Calculated properties

Hf2SnSe6 (R-3) was studied in rMS-RPBEl (remark: doubtful: it includes the strain energy of another functional's geometry), where its heat of formation equals -0.9 eV per atom.
Within rVV10, TiNb2WSe8 (Pmm2) is found to have a heat of formation of -0.7 eV per atom.
CuGaSnSe4 (I-4) was studied in DFT-PBEsol, where its heat of formation equals -0.4 eV per atom.
Within DFT (LDA), Mg5MnPt6 (Immm) (remark: not the ground state; doubtful: it includes the strain energy of another functional's geometry) is found to have a heat of formation of -0.7 eV per atom.
Within DFT-HSE06, AuGe4P2 (C2/m) is found to have a heat of formation of 0.1 eV per atom.
Within DFT-r2SCAN, Cr2CoGe (F-43m) (remark: doubtful) is found to have a heat of formation of 0.0 eV per atom.
ZrNb3AlN5 (Imm2) was studied in WC (remark: doubtful: it includes the strain energy of another functional's geometry), where its heat of formation equals -1.5 eV per atom.
Mn5Pt (P-62m) was studied in vdW-DF-cx (remark: doubtful: it includes the strain energy of another functional's geometry), where its heat of formation equals -0.1 eV per atom.